With LAK on r2SCAN geometries, we obtain for bulk GaSb (F-43m) in which 3.12% of the antimony sites are occupied by sulfur (impurity density 5.5×10²⁰ cm⁻³) (ordered neutral dopants, r2SCAN+rVV10 lattice parameters of the pristine host, spin-orbit coupling neglected) (remark: not checked against measurements) a number of free electrons per dopant of 1.

With LAK on r2SCAN geometries, we obtain for Br-substituted In2O3 (Ia-3, 4.17% of the O sublattice, dopant concentration 1.9×10²¹ cm⁻³) (periodically doped with neutral impurities, r2SCAN cell parameters from before doping, excluding SOC) (remark: not checked against measurements) a number of free electrons per dopant of 1.

Calculations on cubic BN (F-43m) with Sn/(Sn+B) = 6.25% (5.3×10²¹ cm⁻³) (periodically doped with neutral impurities, r2SCAN cell parameters from before doping, excluding SOC) with LAK on r2SCAN geometries (remark: not checked against measurements) yield a number of free electrons per dopant of 1.

Calculations on Zn2SnO4 (P4122) doped to 1.5×10²¹ cm⁻³ with Ce on the Zn sublattice (6.25% of sites) (dopants: neutral and periodic, site neighbors: 4 O, lattice: undoped r2SCAN, site symmetry: 2, SOC: off) with LAK on r2SCAN geometries (remark: not checked against measurements; one dopant per cell can't show mixed charge states) yield a number of free electrons per dopant of 1.

Calculations on BAs (F-43m) at 3.12% Sn occupancy of the B site (1.1×10²¹ Sn atoms per cm³) (periodically doped with neutral impurities, r2SCAN cell parameters from before doping, excluding SOC) with TASK on r2SCAN geometries (remark: not checked against measurements) yield a number of free electrons per dopant of 1.

Calculations on F-substituted α-Ga2O3 (R-3c) ([F] = 2.6×10²¹ cm⁻³, 4.17% of O sites) (periodically doped with neutral impurities, r2SCAN cell parameters from before doping, excluding SOC) with HSE06 on r2SCAN geometries (remark: not checked against measurements) yield a number of free electrons per dopant of 1 and a calculated band gap of the undoped host of 4.616 eV.

Calculations on cubic ZnS (F-43m) with Al on 6.25% of the Zn sites (1.6×10²¹ cm⁻³) (periodic array of neutral dopants, at the undoped r2SCAN lattice, no spin-orbit coupling) with TASK on r2SCAN geometries (remark: not checked against measurements) yield a number of free electrons per dopant of 1.

Calculations on wurtzite CdSe, space group P6₃mc (No. 186), doped with In at 2.78% of the Cd sites (4.9×10^20 cm^-3) (ordered neutral dopants, r2SCAN+rVV10 lattice parameters of the pristine host, spin-orbit coupling neglected) with r2SCAN meta-GGA (remark: not checked against measurements) yield a number of free electrons per dopant of 1.

Calculations on H_O-doped cubic SrTiO3 (Pm-3m) at 1.23% O-site occupancy (6.2×10^20 cm^-3) (periodically doped with neutral impurities, r2SCAN cell parameters from before doping, excluding SOC) with LAK on r2SCAN geometries (remark: not checked against measurements) yield a number of free electrons per dopant of 1.